Calculated properties

1. initially bare rutile GeO2(110), after replacing 1.9 O per nm² by 2 Cl each, removal of one surface atom as GeCl4(g), 1.07 nm² cell: RPBE//r²SCAN+rVV10 (remark: not checked against measurements; an upper bound; sensitive to the slab's thickness) minimum removal energy over the sites sampled, any ligands coming from the surface 0.07 eV